Computed values

According to r2SCAN, V<sub>O</sub>–V<sub>O</sub> in quartz (silica) [P3<sub>2</sub>21, no. 154] (net spin 0 μB at charge 0 and 1 μB at charge -1, in a metastable form at charge 0) (remark: this method missed its lab check) has an ε(0/-1) − E<sub>v</sub> of 5.89 eV and an E<sub>c</sub> − ε(0/-1) of 0.72 eV.